First-principles data

reaction Al(Me-amd)(CH3)* → Al(CH3)* + Me-amd* on Cu(111), Me-amd: N,N'-dimethylacetamidinate
functional: optB88-vdW//rev-vdW-DF2
remark: this method puts whole depositions too far uphill
surface reaction energy ΔE, each adsorbate in its own cell: 1.04 eV